DFT results

We ran r2SCAN meta-GGA on the Y_La-O_i complex in A-type lanthanum(III) oxide (lowest-energy configuration for each charge state) (remark: not checked against measurements) and found that its charge-state transition level (0/2-) referenced to the VBM is 1.55 eV, its ∂(ε(0/-2) − E_VBM)/∂P is 31 meV/GPa and its d[E_C − ε(0/-2)]/dP is -29 meV/GPa. We ran DD-r2SCAN on Zn on Ga's site next to a vacancy of Ga in zinc-blende GaAs (F-43m) (net spin 2 μB at charge 0 and 1 μB at charge -1) (remark: the same atoms are lower as another defect; it has rearranged away from the named sites) and found that its charge-state transition level (0/-) referenced to the VBM is 0.46 eV and its charge-state transition level (0/-) under the CBM is 0.89 eV. When interstitially incorporated Ir in H-containing amorphous SiOCN (11% H) (averaged over the lowest-energy site in each cell) is calculated with r2SCAN meta-GGA (remark: not checked against measurements; the glass is a bond-switching model; charge or spin leaves the guest in some cells; inside a band), the charge-state transition level (3+/2+) referenced to the VBM is -0.66 eV. We ran r2SCAN+rVV10 on Ga on B's site beside an adatom of H in free-standing monolayer h-BN (remark: such values missed their lab check) and found that its charge-state transition level (+/0) referenced to the VBM is 0.46 eV, its position of the +1/0 defect transition level relative to E_vac is -5.58 eV, its charge-state transition level (0/-) referenced to the VBM is 2.05 eV and its position of the 0/-1 defect transition level relative to E_vac is -3.99 eV. When Al on Ge's site in α-quartz GeO2 (P3121) (net spin 2 μB at charge +1 and 1 μB at charge 0, in a metastable form at charge +1) is calculated with DD-r2SCAN, the charge-state transition level (+/0) referenced to the VBM is 1.72 eV and the charge-state transition level (+/0) under the CBM is 6.11 eV. We ran r2SCAN meta-GGA on As on Ge's site next to Bi on Ge's site in diamond-cubic Ge (Fd-3m) (net spin 0 μB at charge +2 and 1 μB at charge +1) (remark: one charge is never the lowest (negative U); the pair isn't bound at some charges; this method missed its lab check) and found that its charge-state transition level (2+/+) referenced to the VBM is 0.18 eV and its charge-state transition level (2+/+) under the CBM is 0.27 eV. We ran HSE06 hybrid DFT on Mo on Al's site in wurtzite AlN (P63mc) (net spin 4 μB at charge -1 and 5 μB at charge -2) and found that its charge-state transition level (-/2-) referenced to the VBM is 5.07 eV and its charge-state transition level (-/2-) under the CBM is 0.52 eV. We ran DD-r2SCAN on Ge on Ga's site next to a vacancy of Ga in wurtzite GaN (P63mc) (net spin 2 μB at charge 0 and 1 μB at charge -1) and found that its charge-state transition level (0/-) referenced to the VBM is 1.76 eV and its charge-state transition level (0/-) under the CBM is 1.93 eV. When Re_i (intralayer) in free-standing monolayer 2H-WSe2 is calculated with HSE06 hybrid DFT (remark: the same atoms are lower as another defect; its charges may be different centres; such values missed their lab check), the charge-state transition level (0/-) referenced to the VBM is 1.36 eV, the charge-state transition level (0/-) under the CBM is 0.72 eV and the position of the 0/-1 defect transition level relative to E_vac is -4.11 eV. When C on O's site next to Sr on Zr's site in monoclinic ZrO2 (P21/c) (in its lowest form at each charge) is calculated with DD-r2SCAN (remark: its two charges lie on unlike sites or axes; not checked against measurements), the charge-state transition level (2+/0) referenced to the VBM is 3.60 eV, the ∂(ε(+2/0) − E_VBM)/∂P is -2 meV/GPa and the d[E_C − ε(+2/0)]/dP is 4 meV/GPa. We ran HSE06 hybrid DFT on Mo on Zr's site in PbZrO3 (Pbam) (remark: less sure for a partly filled d or f shell; the host's gap is unsure) and found that its charge-state transition level (2+/+) referenced to the VBM is 2.02 eV and its charge-state transition level (2+/+) under the CBM is 1.90 eV. We ran HSE06 hybrid DFT on an Au_Ti center in rutile titania (m = 1 μB (q = 0) and 0 μB (q = -1), metastable geometry for q = 0 and -1) (remark: one charge is never the lowest (negative U); depends on the cell's size; a lower state was found) and found that its charge-state transition level (0/-) referenced to the VBM is 1.44 eV and its charge-state transition level (0/-) under the CBM is 1.98 eV. When Br on O's site in WO3 (P21/c) (on the 4e site with 2 W neighbours at a mean 1.97 Å) is calculated with r2SCAN with HSE06 band edges + a hydrogenic model with r2SCAN's band mass (remark: the host's gap is unsure; this method missed its lab check), the charge-state transition level (+/0) referenced to the VBM is 3.09 eV and the charge-state transition level (+/0) under the CBM is 0.01 eV. When Sb on Se's site in free-standing monolayer 1T-ZrSe2 is calculated with HSE06 hybrid DFT (remark: such values missed their lab check), the charge-state transition level (0/-) referenced to the VBM is 0.62 eV, the charge-state transition level (0/-) under the CBM is 0.58 eV and the position of the 0/-1 defect transition level relative to E_vac is -5.55 eV. When a Se_O center in bixbyite indium sesquioxide (total magnetic moment 0 μB for q = +2 and 1 μB for q = +1) is calculated with r2SCAN meta-GGA (remark: one charge is never the lowest (negative U); this method missed its lab check), the charge-state transition level (2+/+) referenced to the VBM is 1.10 eV and the charge-state transition level (2+/+) under the CBM is 0.57 eV. When the Al_Si-F_i complex in alpha-quartz silicon dioxide (total magnetic moment 1 μB for q = -1 and 0 μB for q = -2) is calculated with HSE06 hybrid DFT (remark: it has rearranged away from the named sites; the pair isn't bound at some charges), the charge-state transition level (-/2-) referenced to the VBM is 3.54 eV and the charge-state transition level (-/2-) under the CBM is 4.28 eV. When a K_Ga center in monoclinic gallia (at the Ga site with 4 O neighbors (average distance 1.84 Å), spin moment 4 μB in the +2 charge state and 3 μB in the +1 charge state, with the +1 charge state in a metastable structure) is calculated with HSE06 hybrid DFT (remark: the same atoms are lower as another defect; the spin is unsure), the charge-state transition level (2+/+) referenced to the VBM is 0.34 eV and the charge-state transition level (2+/+) under the CBM is 3.87 eV. When Cu on Ga's site in Ga7AlAs8 (F-43m) (an ordered alloy, on the 4a site with 4 As neighbours at a mean 2.46 Å) is calculated with HSE06 hybrid DFT (remark: spin-orbit coupling matters here, and is left out; may be too deep; less sure for a partly filled d or f shell; this method missed its lab check), the charge-state transition level (0/-) referenced to the VBM is 0.20 eV, the charge-state transition level (0/-) under the CBM is 1.28 eV, the charge-state transition level (-/2-) referenced to the VBM is 0.69 eV and the charge-state transition level (-/2-) under the CBM is 0.79 eV. We ran DD-RSH-CAM + a hydrogenic model with r2SCAN's band mass on a Mg_i center in rhombohedral indium(II) selenide (remark: a lower state may be missing; not converged with the cell's size; this method missed its lab check) and found that its charge-state transition level (+/0) referenced to the VBM is 1.43 eV and its charge-state transition level (+/0) under the CBM is 0.02 eV. When Pd on Al's site in In3AlAs4 (P-43m) (an ordered alloy) is calculated with HSE06 hybrid DFT (remark: spin-orbit coupling matters here, and is left out; less sure for a partly filled d or f shell), the charge-state transition level (+/0) referenced to the VBM is 0.22 eV, the charge-state transition level (+/0) under the CBM is 0.81 eV, the charge-state transition level (0/-) referenced to the VBM is 0.61 eV and the charge-state transition level (0/-) under the CBM is 0.43 eV. We ran r2SCAN+rVV10 on r2SCAN geometries on an interstitial Co solute atom in hydrogenated amorphous silicon carbonitride SiCN:H (21% H) (averaged over the lowest-energy site in each cell) (remark: not checked against measurements; the glass is a bond-switching model; the guest binds to a flaw of the glass in some cells; inside a band) and found that its charge-state transition level (3+/2+) referenced to the VBM is -0.48 eV. When a Co_Sn center in rutile stannic oxide (P42/mnm) (lowest-energy configuration for each charge state) is calculated with HSE06 hybrid DFT (remark: the spin is unsure; not checked against measurements), the charge-state transition level (+/0) referenced to the VBM is 0.14 eV, the ∂(ε(+1/0) − E_VBM)/∂P is -1 meV/GPa and the d[E_C − ε(+1/0)]/dP is 56 meV/GPa. We ran r2SCAN+rVV10 with HSE06 band edges on a Ni_i center in tetragonal ordered AlSb0.5As0.5 (P-4m2) (chemically ordered alloy) (remark: a lower state may be missing; spin-orbit coupling matters here, and is left out; less sure for a partly filled d or f shell) and found that its charge-state transition level (+/0) referenced to the VBM is 0.31 eV and its charge-state transition level (+/0) under the CBM is 1.02 eV. We ran DD-r2SCAN on O on F's site next to a vacancy of F in CaF2 (Fm-3m) (in its lowest form at each charge) (remark: not checked against measurements) and found that its charge-state transition level (+/0) referenced to the VBM is 6.35 eV, its ∂(ε(+1/0) − E_VBM)/∂P is -12 meV/GPa and its d[E_C − ε(+1/0)]/dP is 83 meV/GPa. When a Pt_i center in tetragonal hafnium orthosilicate (I41/amd) is calculated with r2SCAN with HSE06 band edges (remark: a lower state may be missing; spin-orbit coupling matters here, and is left out; less sure for a partly filled d or f shell; a charge may not be stable; the host's gap may be too narrow), the charge-state transition level (2+/+) referenced to the VBM is 2.85 eV, the charge-state transition level (2+/+) under the CBM is 4.40 eV, the charge-state transition level (+/0) referenced to the VBM is 2.95 eV and the charge-state transition level (+/0) under the CBM is 4.30 eV. We ran r2SCAN with HSE06 band edges + a polaron self-interaction correction on Sr on Al's site in GaAl3P4 (P-43m) (an ordered alloy) (remark: a charge may not be stable; this method missed its lab check) and found that its charge-state transition level (0/-) referenced to the VBM is 0.83 eV and its charge-state transition level (0/-) under the CBM is 1.47 eV. We ran DD-r2SCAN on the Zn_Cu-H_i complex in cubic dicopper oxide (Pn-3m) (lowest-energy configuration for each charge state) (remark: not checked against measurements) and found that its charge-state transition level (0/-) referenced to the VBM is 1.70 eV, its ∂(ε(0/-1) − E_VBM)/∂P is -59 meV/GPa and its d[E_C − ε(0/-1)]/dP is 79 meV/GPa. When Ru on In's site in InAl3P4 (P-43m) (an ordered alloy) is calculated with r2SCAN with HSE06 band edges (remark: less sure for a partly filled d or f shell; the host's gap may be too narrow), the charge-state transition level (+/0) referenced to the VBM is 1.21 eV, the charge-state transition level (+/0) under the CBM is 1.20 eV, the charge-state transition level (0/-) referenced to the VBM is 1.81 eV and the charge-state transition level (0/-) under the CBM is 0.59 eV. When an Os_Ti center in antiferrodistortive strontium titanium oxide (total magnetic moment 1 μB for q = -1 and 0 μB for q = -2) is calculated with HISS (remark: depends on the cell's size; may include a distortion of the host itself; this method missed its lab check), the charge-state transition level (-/2-) referenced to the VBM is 3.79 eV and the charge-state transition level (-/2-) under the CBM is 0.27 eV. When an extra Co atom in amorphous ZrSiO4 (mean over cells' lowest sites) is calculated with DD-PBE0 on r2SCAN geometries (remark: not checked against measurements; a learned potential made the glass; charge or spin leaves the guest in some cells), the charge-state transition level (+/0) referenced to the VBM is 5.44 eV. When the C_O-H_i complex in ordered Hf0.5Zr0.5O2 (Pc) (O site, 1 Hf + 2 Zr neighbours at a mean 2.11 Å, net moment 0 μB at charge +3 and 1 μB at charge +2, metastable form at charge +2) is calculated with DD-r2SCAN (remark: it has rearranged away from the named sites; one charge is never the lowest (negative U)), the charge-state transition level (3+/2+) referenced to the VBM is 3.34 eV and the charge-state transition level (3+/2+) under the CBM is 2.99 eV. We ran HSE06 hybrid DFT on the Sc_Mg-H_i complex in rock salt magnesia (lowest-energy configuration for each charge state) (remark: the pair may not be bound; not checked against measurements) and found that its charge-state transition level (2+/0) referenced to the VBM is 4.01 eV, its ∂(ε(+2/0) − E_VBM)/∂P is 1 meV/GPa and its d[E_C − ε(+2/0)]/dP is 63 meV/GPa.